DFT results

rev-vdW-DF2 run on As4S4TeSe (Imm2) finished: directionally averaged hole effective mass (harmonic mean) = 0.596 m₀
r²SCAN+D3(BJ) run on Sc3In2GaN6 (R3) (remark: doubtful) finished: directionally averaged hole effective mass (harmonic mean) = 2.014 m₀
LDA (VWN) run on MoSSe (P63mc), sheet, 2 layers finished: directionally averaged hole effective mass (harmonic mean) = 1.126 m₀
revTPSS run on Sr2ZnTeO6 (Fm-3m) finished: directionally averaged hole effective mass (harmonic mean) = 1.071 m₀
PBEsol run on ZnPbCl6, nanosheet finished: directionally averaged hole effective mass (harmonic mean) = 3.819 m₀
r²SCAN+D4 run on Sb4SSeTe4 (Pm) finished: directionally averaged hole effective mass (harmonic mean) = 0.112 m₀
r2SCAN run on Ba2SrTi3O9 (Cmmm) (remark: doubtful) finished: directionally averaged hole effective mass (harmonic mean) = 1.181 m₀
PBE+D3(BJ) run on BiSbSTe2 (R3m), nanosheet, layer count 3 (remark: doubtful: the gap is so narrow that the bands may be inverted) finished: directionally averaged hole effective mass (harmonic mean) = 0.631 m₀
r²SCAN+D4 run on InGa2AlO6 (Cm) finished: directionally averaged hole effective mass (harmonic mean) = 2.816 m₀
LDA run on r-BN (R3m), sheet, 3 layers finished: directionally averaged hole effective mass (harmonic mean) = 1.101 m₀
PBE+D3 run on In3GaSe4 (Pm) finished: directionally averaged hole effective mass (harmonic mean) = 0.115 m₀
r²SCAN+D3(BJ) run on Cu2SO4 (copper(I) sulfate) (Fddd), nanosheet, 1-layer finished: directionally averaged hole effective mass (harmonic mean) = 2.134 m₀
PBEsol run on Cu2CdTiS4 (I-42m) (remark: doubtful) finished: directionally averaged hole effective mass (harmonic mean) = 1.020 m₀
PBEsol run on Al5InAs3P3 (P1) finished: directionally averaged hole effective mass (harmonic mean) = 0.268 m₀, mixing energy relative to Al5InP6 and Al5InAs6 in the Cm structure = 2.617 meV atom⁻¹
PBEsol run on Ga5P2As3 (Imm2) finished: directionally averaged hole effective mass (harmonic mean) = 0.130 m₀, arithmetic mean of the Voigt and Reuss shear moduli = 47.10 GPa, E_Hill = 116.9 GPa, Poisson's ratio from the Hill-averaged bulk and shear moduli = 0.241, Vickers hardness predicted by an empirical model = 7.111 GPa
rev-vdW-DF2 run on InGaC3N6 (R3c) finished: directionally averaged hole effective mass (harmonic mean) = 1.948 m₀